Simulation summary

Task: estimate the HSE06 on r2SCAN geometries result for an O atom (bonded to 1 Ga and 2 Zn; 3.21 Å from the defect) at interstitial H (charge +1; as a hydroxyl; nearest metals Zn at 2.3 Å, Zn at 2.4 Å, In at 2.6 Å, Zn at 2.7 Å and Ga at 2.9 Å) in amorphous InGaZnO4 of low density (4.75 g/cm³) (remark: such values missed their lab check; a learned potential made the glass; the sign means little, as η is near 1).
Answer: oxygen-17 quadrupolar coupling C_Q -5.04 MHz

Q: What does r2SCAN give for an O atom (bonded to 2 In and 1 Ga; 3.11 Å from the defect) at an O vacancy holding one H (charge -1; as H on metal; the missing O was bonded to 2 In and 1 Ga; nearest metals Ga at 1.7 Å, In at 2.3 Å, In at 2.4 Å, Ga at 3.1 Å and In at 3.2 Å) in indium gallium oxide (amorphous, 1 In per 1 Ga) (remark: such values missed their lab check; a learned potential made the glass; metals trap two of the electrons, and in HSE06 such forms are almost never as stable as charge +1)?
A: The oxygen-17 quadrupolar coupling C_Q is 5.16 MHz and the quadrupole asymmetry parameter η is 0.39.

Q: What does HSE06 on r2SCAN geometries give for an O atom (bonded to 1 In, 1 Ga and 2 Zn; 3.72 Å from the defect) at interstitial H (charge +1; as a hydroxyl; nearest metals Ga at 2.4 Å, Zn at 2.5 Å, Ga at 2.5 Å, Ga at 2.8 Å and In at 2.9 Å) in amorphous phase of In-Ga-Zn-O with 2:2:1 cation stoichiometry (remark: such values missed their lab check; a learned potential made the glass; includes a lasting rearrangement of the glass; the sign means little, as η is near 1)?
A: The oxygen-17 quadrupolar coupling C_Q is -1.55 MHz.

Task: estimate the LAK on r2SCAN geometries result for an O atom (bonded to 1 In, 1 Ga and 2 Zn; 3.13 Å from the defect) at interstitial H (charge -1; as a hydroxyl; nearest metals Zn at 2.4 Å, Zn at 2.4 Å, Zn at 2.5 Å, Ga at 2.8 Å and In at 3.0 Å) in amorphous phase of In-Ga-Zn-O with 1:1:2 cation stoichiometry (remark: such values missed their lab check; a learned potential made the glass; it may ionize in a larger cell; metals trap two of the electrons, and in HSE06 such forms are almost never as stable as charge +1).
Answer: oxygen-17 quadrupolar coupling C_Q 3.19 MHz

Q: What does LAK on r2SCAN geometries give for an O atom (bonded to 1 In and 3 Zn; 3.69 Å from the defect) at interstitial H (charge +1; as a hydroxyl; nearest metals Zn at 2.3 Å, Zn at 2.4 Å, Zn at 2.4 Å, Zn at 2.5 Å and Zn at 2.9 Å) in indium zinc oxide (amorphous, 1 In per 5 Zn) (remark: such values missed their lab check; a learned potential made the glass; includes a lasting rearrangement of the glass)?
A: The oxygen-17 quadrupolar coupling C_Q is 2.72 MHz.

Q: What does r2SCAN give for an O atom (bonded to 3 Ga; 3.01 Å from the defect) at interstitial H (charge +1; as a hydroxyl; nearest metals Ga at 2.4 Å, Ga at 2.6 Å, Ga at 2.6 Å, Ga at 3.1 Å and Ga at 3.4 Å) in amorphous Ga2O3 (remark: such values missed their lab check; a learned potential made the glass; includes a lasting rearrangement of the glass)?
A: The oxygen-17 quadrupolar coupling C_Q is 5.06 MHz and the quadrupole asymmetry parameter η is 0.15.

Task: estimate the HSE06 on r2SCAN geometries result for an O atom (bonded to 2 In and 1 Zn; to 1 In, 1 Ga and 2 Zn without the defect; 2.03 Å from the defect) at an O vacancy (charge +2; the missing O was bonded to 2 In, 1 Ga and 1 Zn; nearest metals In at 2.0 Å, Zn at 2.2 Å, Ga at 2.3 Å, In at 2.7 Å and Zn at 3.3 Å) in amorphous phase of In-Ga-Zn-O with 1:3:6 cation stoichiometry (remark: such values missed their lab check; a learned potential made the glass; includes a lasting rearrangement of the glass).
Answer: oxygen-17 quadrupolar coupling C_Q 5.54 MHz

Task: estimate the HSE06 on r2SCAN geometries result for an O atom (bonded to 2 In and 1 Ga; 2.63 Å from the defect) at interstitial H (charge -1; as H on metal; nearest metals Ga at 1.5 Å, Ga at 2.6 Å, Ga at 2.9 Å, In at 2.9 Å and In at 3.3 Å) in indium gallium oxide (amorphous, 2 In per 1 Ga) (remark: such values missed their lab check; a learned potential made the glass; usually not the lowest form at this charge; includes a lasting rearrangement of the glass).
Answer: oxygen-17 quadrupolar coupling C_Q 3.39 MHz

Task: estimate the LAK on r2SCAN geometries result for an O atom (bonded to 3 In and 1 Zn; 2.77 Å from the defect) at interstitial H (charge +1; as a hydroxyl; nearest metals In at 2.6 Å, In at 2.8 Å, In at 2.8 Å, In at 3.0 Å and Ga at 3.1 Å) in amorphous phase of In-Ga-Zn-O with 2:1:1 cation stoichiometry (remark: such values missed their lab check; a learned potential made the glass).
Answer: oxygen-17 quadrupolar coupling C_Q 3.58 MHz

Task: estimate the HSE06 on r2SCAN geometries result for an O atom (bonded to 1 Ga and 3 Zn; 2.91 Å from the defect) at interstitial H (charge +1; as a hydroxyl; nearest metals Zn at 2.5 Å, Zn at 2.5 Å, Zn at 2.7 Å, Zn at 2.9 Å and Zn at 3.2 Å) in gallium zinc oxide (amorphous, 1 Ga per 2 Zn) (remark: such values missed their lab check; a learned potential made the glass; includes a lasting rearrangement of the glass).
Answer: oxygen-17 quadrupolar coupling C_Q 2.08 MHz

Q: What does LAK on r2SCAN geometries give for an O atom (bonded to 4 In; 3.64 Å from the defect) at an O vacancy holding one H (charge -1; as H on metal; the missing O was bonded to 4 In; nearest metals Ga at 1.6 Å, In at 2.2 Å, In at 2.3 Å, In at 2.6 Å and In at 3.7 Å) in indium gallium oxide (amorphous, 3 In per 1 Ga) (remark: such values missed their lab check; a learned potential made the glass; it may ionize in a larger cell; metals trap two of the electrons, and in HSE06 such forms are almost never as stable as charge +1)?
A: The oxygen-17 quadrupolar coupling C_Q is 2.65 MHz.

Task: estimate the LAK on r2SCAN geometries result for an O atom (bonded to 2 Ga and 1 Zn; to 3 Ga and 1 Zn without the defect; 2.51 Å from the defect) at an O vacancy holding two H (charge +2; as one H on metal and a hydroxyl; the missing O was bonded to 2 Ga and 2 Zn; nearest metals Ga at 1.8 Å, Zn at 2.2 Å, Ga at 2.3 Å, Zn at 2.5 Å and Ga at 3.2 Å) in gallium zinc oxide (amorphous, 5 Ga per 1 Zn) (remark: such values missed their lab check; a learned potential made the glass).
Answer: oxygen-17 quadrupolar coupling C_Q 5.10 MHz

Task: estimate the r2SCAN result for an O atom (bonded to 2 In and 1 Ga; 3.15 Å from the defect) at an O vacancy holding two H (charge +2; as one H on metal and a hydroxyl; the missing O was bonded to 2 In and 2 Ga; nearest metals Ga at 1.8 Å, Ga at 2.2 Å, In at 2.4 Å, In at 2.5 Å and Zn at 3.5 Å) in amorphous phase of In-Ga-Zn-O with 4:2:3 cation stoichiometry (remark: such values missed their lab check; a learned potential made the glass).
Answer: oxygen-17 quadrupolar coupling C_Q 5.38 MHz and quadrupole asymmetry parameter η 0.14

Q: What does r2SCAN give for an O atom (bonded to 4 In; 3.89 Å from the defect) at an O vacancy (charge +2; the missing O was bonded to 3 In; nearest metals In at 2.5 Å, In at 2.7 Å, In at 2.8 Å, In at 2.9 Å and In at 3.6 Å) in amorphous In₂O₃ (a-In₂O₃) (remark: such values missed their lab check; a learned potential made the glass; the sign means little, as η is near 1)?
A: The oxygen-17 quadrupolar coupling C_Q is -1.68 MHz and the quadrupole asymmetry parameter η is 0.95.

Q: What does r2SCAN give for an O atom (bonded to 2 In and 2 Zn; 3.98 Å from the defect) at an O vacancy holding one H (charge -1; as H on metal; the missing O was bonded to 2 In, 1 Ga and 1 Zn; nearest metals In at 1.8 Å, In at 1.9 Å, In at 2.7 Å, In at 3.3 Å and Ga at 3.6 Å) in amorphous In-Ga-Zn oxide (In:Ga:Zn = 5:1:3) (remark: such values missed their lab check; a learned potential made the glass; it may ionize in a larger cell; metals trap two of the electrons, and in HSE06 such forms are almost never as stable as charge +1)?
A: The oxygen-17 quadrupolar coupling C_Q is -1.91 MHz and the quadrupole asymmetry parameter η is 0.66.

Task: estimate the HSE06 on r2SCAN geometries result for an O atom (bonded to 2 In and 1 Ga at 1.85 to 2.09 Å) in amorphous In-Ga-Zn oxide (In:Ga:Zn = 4:1:1) (defect-free, quenched sample 4) (remark: such values missed their lab check; a learned potential made the glass).
Answer: oxygen-17 quadrupolar coupling C_Q 6.18 MHz

Q: What does LAK on r2SCAN geometries give for an O atom (bonded to 2 In and 1 Ga at 1.81 to 2.11 Å) (the lower in coupling of 2 such) in amorphous phase of In-Ga-Zn-O with 1:2:1 cation stoichiometry (defect-free, quenched sample 2) (remark: such values missed their lab check; a learned potential made the glass)?
A: The oxygen-17 quadrupolar coupling C_Q is 4.59 MHz.

Task: estimate the HSE06 on r2SCAN geometries result for an O atom (bonded to 3 In and 1 Zn; 3.10 Å from the defect) at interstitial H (charge -1; as H on metal; nearest metals In at 1.9 Å, In at 2.0 Å, In at 2.2 Å, In at 3.2 Å and Zn at 3.3 Å) in indium zinc oxide (amorphous, 5 In per 1 Zn) (remark: such values missed their lab check; a learned potential made the glass; usually not the lowest form at this charge).
Answer: oxygen-17 quadrupolar coupling C_Q -1.73 MHz

Task: estimate the LAK on r2SCAN geometries result for an O atom (bonded to 3 In; to 3 In and 1 Zn without the defect; 3.04 Å from the defect) at interstitial H (charge -1; as a hydroxyl; nearest metals In at 2.6 Å, In at 2.6 Å, In at 3.2 Å, Ga at 3.3 Å and Zn at 3.7 Å) in amorphous phase of In-Ga-Zn-O with 3:1:1 cation stoichiometry (remark: such values missed their lab check; a learned potential made the glass; metals trap two of the electrons, and in HSE06 such forms are almost never as stable as charge +1).
Answer: oxygen-17 quadrupolar coupling C_Q 3.95 MHz

Task: estimate the LAK on r2SCAN geometries result for an O atom (bonded to 2 Ga and 2 Zn; to 1 Ga and 3 Zn without the defect; 2.40 Å from the defect) at an O vacancy holding one H (charge +1; as H on metal; the missing O was bonded to 1 Ga and 3 Zn; nearest metals Ga at 1.7 Å, Zn at 1.9 Å, Zn at 2.5 Å, Zn at 2.6 Å and Zn at 3.2 Å) in amorphous phase of In-Ga-Zn-O with 1:1:4 cation stoichiometry (remark: such values missed their lab check; a learned potential made the glass; includes a lasting rearrangement of the glass).
Answer: oxygen-17 quadrupolar coupling C_Q -2.33 MHz

Q: What does r2SCAN with semicore states give for an O atom (bonded to 3 In at 2.06 to 2.09 Å) in indium zinc oxide (amorphous, 1 In per 2 Zn) (defect-free, quenched sample 2) (remark: such values missed their lab check; a learned potential made the glass)?
A: The oxygen-17 quadrupolar coupling C_Q is 5.21 MHz.

Q: What does HSE06 on r2SCAN geometries give for an O atom (bonded to 1 In, 1 Ga and 2 Zn at 1.86 to 2.25 Å) in amorphous phase of In-Ga-Zn-O with 1:3:2 cation stoichiometry (defect-free, quenched sample 1) (remark: such values missed their lab check; a learned potential made the glass)?
A: The oxygen-17 quadrupolar coupling C_Q is 2.76 MHz.

Q: What does HSE06 on r2SCAN geometries give for an O atom (bonded to 2 Ga and 1 Zn; 2.83 Å from the defect) at an O vacancy holding two H (charge +2; as one H on metal and a hydroxyl; the missing O was bonded to 3 Ga; nearest metals Ga at 1.8 Å, Ga at 2.4 Å, Ga at 2.8 Å, Ga at 2.9 Å and Ga at 3.1 Å) in amorphous phase of In-Ga-Zn-O with 1:4:1 cation stoichiometry (remark: such values missed their lab check; a learned potential made the glass)?
A: The oxygen-17 quadrupolar coupling C_Q is 5.19 MHz.

Q: What does LAK on r2SCAN geometries give for an O atom (bonded to 2 In, 1 Ga and 1 Zn; 3.63 Å from the defect) at interstitial H (charge -1; as a hydroxyl; nearest metals Ga at 2.5 Å, Ga at 2.6 Å, Ga at 2.6 Å, In at 2.9 Å and In at 2.9 Å) in amorphous phase of In-Ga-Zn-O with 2:3:1 cation stoichiometry (remark: such values missed their lab check; a learned potential made the glass; it may ionize in a larger cell; metals trap two of the electrons, and in HSE06 such forms are almost never as stable as charge +1)?
A: The oxygen-17 quadrupolar coupling C_Q is -3.67 MHz.